DFT results

Task: estimate the r2SCAN on r2SCAN+rVV10 geometries result for a free-standing ZrO₂ slab (parent phase: polar orthorhombic Pca21, orientation: (001), cation layers: 6) ([001] polar axis, 1×2 in-plane cell, 2 × (OH⁻ added to the positive side, H⁺ to the negative side), 2 × Zr→Sm substitution and 1 × O vacancy in each 53 Å² cell, dopants at mid-thickness) (remark: not checked against measurements; the doped film is only metastable; includes a rearrangement of a face; sensitive to the arrangement of H; its sign can depend on which middle layer the dopants took).
Answer: change in vacuum-level discontinuity on dopant incorporation (surface with positive polarization charge minus surface with negative polarization charge) -1.41 eV

Q: What does r2SCAN on r2SCAN+rVV10 geometries give for a free-standing Hf₀.₅Zr₀.₅O₂ slab (parent phase: polar orthorhombic Pca21, orientation: (001), cation layers: 6) (polar axis ∥ c, Hf–Zr alternating planes, 1×2 cell, 2(OH⁻ on +P face + H⁺ on −P face), 2 Sm on Hf and 1 V_O per 53 Å² cell, dopants away from both surfaces in the middle layers) (remark: not checked against measurements; the doped film is only metastable; includes a rearrangement of a face; sensitive to the arrangement of H; its sign can depend on which middle layer the dopants took)?
A: The change in vacuum-level discontinuity on dopant incorporation (surface with positive polarization charge minus surface with negative polarization charge) is -1.14 eV.

Task: estimate the LDA on r2SCAN+rVV10 geometries result for a substrate-free film of 7 cation layers cut parallel to (0001) from a wurtzite-type AlN crystal (P63mc) (2×2 cell (33 Å²), OH⁻ on the +P face and H⁺ on the −P face, 3 each, 1 La-for-Al substitution(s) in the outermost cation layer at the +P surface) (remark: not checked against measurements; includes a lasting rearrangement of the host; sensitive to the arrangement of H).
Answer: change in vacuum-level discontinuity on dopant incorporation (surface with positive polarization charge minus surface with negative polarization charge) -0.68 eV

Task: estimate the PBEsol on r2SCAN+rVV10 geometries result for a free-standing Hf₀.₅Zr₀.₅O₂ slab (parent phase: polar orthorhombic Pca21, orientation: (001), cation layers: 6) (polar axis c, Hf and Zr in alternate planes, 1×2 cell, with 2 × (OH⁻ added on the positive face and H⁺ added on the negative face), doped with 1 Ta for Hf and 1 N for O per 53 Å² cell, dopants in the outermost cation layer at the polarization's negative face) (remark: not checked against measurements; sensitive to the arrangement of H).
Answer: change in vacuum-level discontinuity on dopant incorporation (surface with positive polarization charge minus surface with negative polarization charge) -1.01 eV

Task: estimate the LDA on r2SCAN+rVV10 geometries result for a slab model of the monoclinic ZrO₂ (1̄11) surface (P21/c, free-standing, 6 cation layers) (with 2 H2O taken up on each face, doped with 1 Ti for Zr per 44 Å² cell, dopants in the outermost cation layer) (remark: not checked against measurements; sensitive to the arrangement of H).
Answer: change in vacuum-level offset upon doping (face nearer the dopants minus far face) -0.28 eV

Q: What does LDA on r2SCAN+rVV10 geometries give for a free-standing ZrO₂ slab (parent phase: polar orthorhombic Pca21, orientation: (001), cation layers: 6) ([001] polar axis, 1×2 in-plane cell, 2 × (OH⁻ added to the positive side, H⁺ to the negative side), 2 × Zr→Sc substitution and 1 × O vacancy in each 53 Å² cell, dopants at mid-thickness) (remark: not checked against measurements; the doped film is only metastable; includes a lasting rearrangement of the host; includes a rearrangement of a face; sensitive to the arrangement of H; its sign can depend on which middle layer the dopants took)?
A: The change in vacuum-level discontinuity on dopant incorporation (surface with positive polarization charge minus surface with negative polarization charge) is -1.31 eV.

Q: What does PBEsol on r2SCAN+rVV10 geometries give for a free-standing ZrO₂ slab (parent phase: polar orthorhombic Pca21, orientation: (001), cation layers: 6) (c-axis polarization, (1×2) surface cell, passivated with 2 OH⁻ at the positive polar face and 2 H⁺ at the negative polar face, 1 Al on Zr sites plus 1 F on O sites in a 53 Å² cell, dopants in the top cation layer at the negative polar face) (remark: not checked against measurements; sensitive to the arrangement of H)?
A: The change in vacuum-level discontinuity on dopant incorporation (surface with positive polarization charge minus surface with negative polarization charge) is -0.97 eV.

Q: What does r2SCAN+rVV10 give for a substrate-free HfO₂ film 6 cation layers thick, cut parallel to the (101) plane of the tetragonal P42/nmc crystal (indexed on a 3.6 × 3.6 × 5.2 Å cell, with 2 H2O taken up on each face, doped with 2 N for O and 1 O vacancy per 45 Å² cell, dopants in the second cation layer at the face with the lower vacuum level before doping) (remark: not checked against measurements; includes the doped film's leaving its phase; sensitive to the arrangement of H)?
A: The change with doping in E_vac(high) − E_vac(low), with high and low denoting the faces as ranked before doping is 0.18 eV.